DFT results

rhombohedral perovskite LaAlO3 by DFT-PBEsol → enthalpy of formation -3.45 eV atom⁻¹; vs observed: formation enthalpy -3588 kJ/mol for La2Al2O6, or -3.7185 eV/atom (298 K)